Computed values

r2SCAN+rVV10 predicts that trigonal Ga2N3Y (space group P-3m1) (on the lattice of YSc2N3) (remark: without LO-TO splitting) has a highest zone-center phonon of 559 cm-1.
GGA-PBE predicts that orthorhombic B8FeMg3 (space group Cmmm) has a density of states within about 0.4 eV of the Fermi level of 0.311 states/eV per atom, a spin polarisation near the Fermi level of -4.09 % and a largest spin moment on one atom of 1.516 μB.
rev-vdW-DF2 predicts that orthorhombic ordered W0.25Mo0.75S1.5Te0.5 (space group Imm2) (+1.5% biaxial strain in the (010) plane) (remark: doubtful: the gap is so narrow that the bands may be inverted) has a hole mass (harmonic mean over directions) of 2.293 m_e.
GGA-PBEsol gives orthorhombic AuBa2S4Sb (space group Pmmm) (at 0.5 GPa) a volume of 27.3 Å³/atom.
GGA-PBE gives monoclinic ordered Sn0.5Si0.5O2 (space group C2) a shortest distance from Si to its first shell of neighbours of 1.622 Å and a longest distance from Si to its first shell of neighbours of 1.642 Å.
r²SCAN predicts that orthorhombic mercury gallium sulfide (space group Ama2) (+2.4% biaxial strain in the (001) plane, other dimensions held) has a mean in-plane stress, positive in tension of 1.917 GPa.
GGA-PBE gives tetragonal CoRuSi6V (space group I4mm) a calculated band gap of 0.00 eV.
PET-OMat-S (machine-learned potential) predicts that DyFePd4 (space group P-6m2) has a volume of 17.7 Å³/atom.
GW (G0W0@PBE) predicts that hexagonal boron nitride has a calculated band gap of 5.20 eV. Measurements on BN (P63/mmc) find a band gap of 5.9 eV (h-BN, approximate).
SCAN gives Li2HfCoP2 (space group P-4m2) a density of states within about 0.2 eV of the Fermi level of 0.241 states/eV per atom, a spin polarisation near the Fermi level of -93.90 % and a largest spin moment on one atom of 1.450 μB.
rigid-ion Morse (force field) predicts that anatase-type zirconium(IV) oxide (+1.5% biaxial strain in the (001) plane) has an energy relative to the unstrained cell of 9.390 meV/atom and a mean in-plane stress, positive in tension of 6.926 GPa.
GGA-PBEsol predicts that orthorhombic ordered Ge0.25Si0.75O2 (space group Cmmm) (+0.8% biaxial strain in the (001) plane) has an electron effective mass of 0.42 m_e.
PW91 predicts that ScVPSb (space group P63mc) (at 15 GPa) has a volume of 16.7 Å³/atom.
GGA-PBE predicts that CrAsO4 (space group I-4) (on the lattice of AlAsO4) has a density of states within about 0.2 eV of the Fermi level of 0.725 states/eV per atom, a spin polarisation near the Fermi level of 100 % and a largest spin moment on one atom of 2.227 μB.
PET-OMat-S (machine-learned potential) predicts that NbWSi4 (space group Amm2) has a shear modulus (Hill average) of 71.84 GPa and a Young's modulus (Hill average) of 189.2 GPa.
PET-OMat-S (machine-learned potential) predicts that orthorhombic CoFePdRh (space group Pmmm) has a shear modulus (Hill average) of 80.79 GPa, a Young's modulus (Hill average) of 205.1 GPa, a Poisson's ratio (Hill average) of 0.269, a longitudinal speed of sound in a polycrystal of 5.027 km/s, a transverse speed of sound in a polycrystal of 2.825 km/s and an elastic Debye temperature of 395.1 K.
PET-OMat-S (machine-learned potential) predicts that Sn2CGe (space group P-4m2) (at 4 GPa) (remark: without LO-TO splitting) has a highest zone-center phonon of 469 cm-1.
MACE-MPA-0 (machine-learned potential) predicts that Ga5PAs4 (space group I-4m2) has a shear modulus (Hill average) of 36.56 GPa, a Young's modulus (Hill average) of 93.15 GPa, an elastic constant C11 of 126.3 GPa, an elastic constant C12 of 30.28 GPa, an elastic constant C13 of 52.64 GPa and an elastic constant C33 of 94.96 GPa.
PET-OMat-S (machine-learned potential) predicts that trigonal Mg2O3Zn (space group P3m1) (-1.6% biaxial strain in the (0001) plane) has a volume of 12.1 Å³/atom.
PET-OMat-S+D3(BJ) (machine-learned potential) gives orthorhombic O2Rb2Sn (space group P2_12_12_1) (-1.5% biaxial strain in the (001) plane, other dimensions held) a lowest optical phonon at the zone centre (negative if imaginary) of 35.92 cm⁻¹.
GGA-PBEsol gives Ba2AlTaO6 (space group P4/mmm) (+2% biaxial strain in the (100) plane, other dimensions held) (remark: doubtful) a hole mass (harmonic mean over directions) of 1.485 m_e.
PET-OMAD-S+D3(BJ) (machine-learned potential) predicts that trigonal ordered AsTeCl0.5I0.5 (space group P3m1) has a lowest optical phonon at the zone centre (negative if imaginary) of 29.22 cm⁻¹.
r²SCAN predicts that monoclinic Ag2PbS4Sn (space group C2/m) has a lattice constant a of 12.71 Å, a lattice constant b of 3.898 Å, a lattice constant c of 6.941 Å, a density of 6.601 g/cm³, a mean distance to the nearest neighbour of 2.701 Å and a β of the conventional cell of 101.5 °.
HSE06@PBE gives Si5GeN8 (space group Cc) (+4.5% shear strain between [001] and [010]) a calculated band gap of 5.60 eV.